According to rVV10, a freestanding sheet of monoclinic WMoS<sub>2</sub>Te<sub>2</sub> in P2/m (2 layers thick) has a cleavage energy of 0.46 J/m2.
At the DFT (PBEsol) level, the point defect V<sub>Cu</sub><sup>0</sup> (site 1 of 3) in monoclinic ScCu<sub>9</sub>In<sub>2</sub> in C2/m (36 atoms per supercell) shows a density of states within about 0.4 eV of the Fermi level of 0.486 states/eV per atom.